Calculated properties

Crystal  Symmetry  Case  Theory  Remark  Result
TaNiSi  Pnma  neutral Ni on the Ta site (NiTa), 24-atom host supercell  HISS  -  electronic DOS in a window of about ±0.4 eV centered on the Fermi energy 0.324 states/eV per atom
ScZrN<sub>2</sub>  R-3m  (10-10)-oriented surface, d<sub>slab</sub> = 9.2 Å  PBEsol  -  electronic DOS in a window of about ±0.2 eV centered on the Fermi energy 0.425 states/eV per atom
CaAu8Al4  C2/m  In substituting for Al, 1 in 8  MS1  doubtful: it includes the strain energy of another functional's geometry  energy of substitution 1.1 eV
ScSbTe<sub>3</sub>  Pnma  (010)-oriented surface, d<sub>slab</sub> = 4.2 Å  PBEsol  -  specific surface energy 0.3 J/m^2
Ta<sub>2</sub>ZnCl<sub>6</sub>  C2/m  -  LDA  doubtful: the average over energy may be far from the value at the Fermi level itself, and can even change the other way  electronic DOS in a window of about ±0.4 eV centered on the Fermi energy 0.269 states/eV per atom
Y<sub>3</sub>NbRu<sub>4</sub>  P4/mmm  -  PET-OMat-S (machine-learned potential)  -  E<sub>form</sub> -0.3 eV atom⁻¹
HfPtZn  Cmcm  (100)-oriented surface, d<sub>slab</sub> = 6.5 Å  vdW-DF-cx  doubtful: it includes the strain energy of another functional's geometry  specific surface energy 2.4 J/m^2
Ti<sub>2</sub>CSb  P6<sub>3</sub>/mmc  (10-10)-oriented surface, d<sub>slab</sub> = 11.1 Å  r2SCAN  -  specific surface energy 2.2 J/m^2
Ta<sub>2</sub>NbSb  P4<sub>2</sub>/mmc  neutral vacant Nb site (VNb), 32-atom simulation cell, with respect to the elemental phases  r2SCAN  -  formation energy 2.8 eV
NbCo<sub>2</sub>Al<sub>3</sub>  P4/mmm  (110)-oriented surface, d<sub>slab</sub> = 8.0 Å  MS-PBEl  -  workfunction 4.5 eV
WTiMo2Se8  Cm  -  GFN1-xTB (tight binding)  doubtful: it relaxed to a cell whose proportions differ from the given one's by over 8%  electronic DOS in a window of about ±0.4 eV centered on the Fermi energy 0.481 states/eV per atom
Sc5AuAl4  P4/mmm  (110) surface, 7.1 Å film  PBEsol  -  specific surface energy 1.5 J/m^2
delafossite CuAlO<sub>2</sub>  R-3m  substitutional Tl impurity at the Al site (TlAl), substitution level 1/16  N12  -  calculated largest gap near E<sub>F</sub> 1.758 eV; calculated E<sub>gap</sub> (HOMO-LUMO) 1.758 eV
PbO  I4/m  substitutional Bi impurity at the Pb site (BiPb), substitution level 1/12  HSE06  doubtful: it includes the strain energy of another functional's geometry  energy of substitution 1.2 eV
V<sub>2</sub>MoSi<sub>2</sub>  P4/mbm  -  PBEsol+DMFT  -  calculated energy gap 0.0 eV
ordered In<sub>0.4</sub>Ga<sub>0.6</sub>P  I-4m2  (100)-oriented surface, d<sub>slab</sub> = 7.9 Å  HSEsol+SOC  -  ionisation energy 5.7 eV
ZrTe2  C2/m  (010) surface, 3.9 Å film  HSE06  -  calculated E<sub>g</sub>^dir 1.114 eV
SrB<sub>2</sub>MnO<sub>6</sub>  R-3  neutral Mn on the Sr site (MnSr), 40-atom host supercell  rVV10  -  net spin magnetic moment per cell 17 μ_B; largest atomic spin magnetic moment 4.532 μ_B
RuIrCu  P4/nmm  -  HSE06  -  calculated energy gap 0.0 eV
Ta<sub>2</sub>Mo<sub>3</sub>  R-3m  (0001)-oriented surface, d<sub>slab</sub> = 13.9 Å  HSE12s  -  workfunction 3.7 eV
Li<sub>2</sub>NiO<sub>2</sub>  -  (0001) thin film, approximately 10 Å thick, with Na on the outermost Li sites  PBEsol  -  net spin moment 0.4 μB/atom
In<sub>7</sub>Te  Fm-3m  neutral N interstitial (N<sub>i</sub>), 32-atom host supercell  optPBE-vdW  -  electronic DOS in a window of about ±0.4 eV centered on the Fermi energy 0.462 states/eV per atom
AgCo2NiF8  Cmmm  (100) surface, 9.9 Å film  LDA+U  not the ground state  largest atomic spin magnetic moment 2.961 μ_B
Hf<sub>2</sub>PdGe<sub>2</sub>  P4/mbm  (100)-oriented surface, d<sub>slab</sub> = 9.8 Å  PBEsol  -  workfunction 3.7 eV